First-principles data

Within r²SCAN+rVV10, bis(ethylcyclopentadienyl)ruthenium adsorbed on a full inhibitor layer of 3-hexyne (bound by hexyne → C6H9* + ½ H2; 3.2 per nm²), less one molecule per cell, on bare ruthenium(0001) (1.57 nm² cell) is found to have a shortest H(molecule)–H(inhibitor) distance of 2.10 Å, an elevation of the precursor's Ru above the highest non-hydrogen atom of the undisturbed layer of 3.0 Å and a Q$_{Bader}$(adsorbate) of 0.01 e.